First-principles data

PbPd₇As₂ [I4/mmm, #139] was studied in r2SCAN, where its mean atomic volume equals 17 A^3/atom.